First-principles data

Within HSE06, Ca on Ga's site next to In on Ga's site in wurtzite GaN (space group P63mc) (charge +1, spin 1, about Cs symmetry, nucleus: Ga with 4 N at 1.93 to 1.95 Å, 4.67 Å from the atom with the most spin, mean of 2 alike) (remark: the isotropic part lacks core polarization) is found to have a Fermi contact term for ⁶⁹Ga of -5.53 MHz and an axial hyperfine coupling constant b of ⁶⁹Ga (with A∥ = a + 2b) of 1.62 MHz.

an intermediate of the gas-phase ligand exchange Ti(CH3)2Cp2 + AlH3 → TiH(CH3)2Cp + AlH2Cp (singlet state, old and new bonds both present) was studied in ωB97X-D3(BJ), where its entropy relative to the separated reactants at 298 K and 1 bar equals -142.9 J/(mol K), its bond length d_Ti–Al of the additional bond between the two reacting species equals 3.25 angstrom, its Mayer bond order (MBO) of the additional Ti–Al bond linking the reactants equals 0.24 and its sum of Hirshfeld atomic charges Σq over the fragment from reactant 1 equals 0.16 e.

The S-N pair (S_Si–N_Si) in Si (total magnetization (μB): 0 for q = +1, 1 for q = 0) was studied in HSE06 (remark: depends on the cell's size; such values missed their lab check), where its emission FWHM at 0 K for hole capture in charge state 0 equals 0.06 eV.

An O atom (bonded to 1 In, 1 Ga and 2 Zn; 2.89 Å from the defect) at an O vacancy with one H 2.3 Å away (charge -1; as H on metal; the missing O was bonded to 1 Ga and 3 Zn; the metals nearest to the vacant site are Ga at 1.5 Å, Zn at 1.7 Å, Zn at 1.7 Å, Zn at 2.6 Å and In at 3.4 Å) in In-Ga-Zn oxide (amorphous, 1:3:6 metal atomic ratio) was studied in LAK on r²SCAN geometries (remark: such values missed their lab check; a learned potential made the glass; metals trap two of the electrons, and in HSE06 such forms are almost never as stable as charge +1), where its ¹⁷O C_Q equals 2.31 MHz.

Within binary-encounter-Bethe (BEB) theory on G0W0 levels//ωB97X-D3(BJ), gaseous SiF(NMe2)3 (name: tris(dimethylamino)fluorosilane) (remark: not checked against measurements) is found to have a σ_ion (total, electron impact, 70 eV) of 29.3 Å², a σ_ion (total, electron impact, 100 eV) of 28.7 Å², a σ_ion (total, electron impact, 200 eV) of 23.0 Å², a σ_ion (total, electron impact, 500 eV) of 13.6 Å² and a σ_ion (total, electron impact, 1000 eV) of 8.27 Å².

Within PBEsol on r²SCAN geometries, La on Al's site in V2AlC (space group P63/mmc) (remark: not checked against measurements; may not be converged with the cell's size) is found to have a solution energy of La relative to bulk La and bulk Al of 3.36 eV.

the reaction NiCp(NO)* → Ni(cyclo[CCHCHCHCH])(NO)* + H* on Ni-terminated δ-Ni2Si(100) (axes b < a < c) precovered with 5.7 CH3 per nm² (1.05 nm² of surface per periodic cell) was studied in RPBE//rev-vdW-DF2 (remark: the layer rearranges into a higher form than its reference, and a lower one may exist; the reactant is unbound in this method, so this means little), where its forward activation barrier from the adsorbed reactant equals 1.15 eV.

Within r²SCAN ΔSCF on r²SCAN+rVV10 geometries, an N atom (bonded to 2 C and Si, and to Si of the surface; N-C 1.49 to 1.51 Å, N-Si 2.13 Å, N-surface Si 1.81 Å) of intact adsorbed SiH2(NEt2)2 on bare β-Si3N4(0001) (coverage 0.67 per nm²) (remark: not checked against measurements; the surface is metastable, as it has a lower form; partly dissociated, with a bond stretched by over 18%; at best metastable, as a reacted form is lower) is found to have a core-level N 1s binding-energy shift relative to N bonded to 2 C and Si in gaseous SiH2(NEt2)2 of 1.15 eV, an initial-state part of the N 1s shift (relative to N bonded to 2 C and Si in gaseous SiH2(NEt2)2) of 2.53 eV and a final-state (screening) part of the N 1s shift (relative to N bonded to 2 C and Si in gaseous SiH2(NEt2)2) of -1.38 eV.